Rh2Co7Ag3 (P3m1), Al substituting for Co (site 7 of 7), 4.76% Al
functional: PBEsol
DOS within ~0.4 eV of E$_F$: 0.979 states/eV per atom
degree of spin polarisation around E$_F$: -48.35 %
net magnetic moment of the simulation cell (spin only): 36.23 μ_B
largest on-site spin moment: 1.795 μ_B

Au (Fm$\bar{3}$m)
functional: PBE
DOS within ~0.4 eV of E$_F$: 0.312 states/eV per atom
polarization-averaged intraband plasma energy: 8.753 eV
product of resistivity and electron mean free path, averaged over directions: 8.640 10⁻¹⁶ Ω m²
expt.: plasma energy 8.83 eV (optical constants)